First-principles data

Crystal; System; Method; Remark; Quadrupole coupling C_Q of ⁷¹Ga [MHz]
underdense amorphous InGaZnO4 of density 5.53 g/cm³; "Ga atom (bonded to 4 O; 3.93 Å from the defect) at an O vacancy (charge +2; the missing O was bonded to 2 In, 1 Ga and 1 Zn; nearest metals Ga at 2.2 Å, In at 2.3 Å, In at 2.6 Å, Zn at 3.7 Å and Zn at 3.7 Å)"; LAK on r2SCAN geometries; "such values missed their lab check; a learned potential made the glass; includes a lasting rearrangement of the glass"; 22.9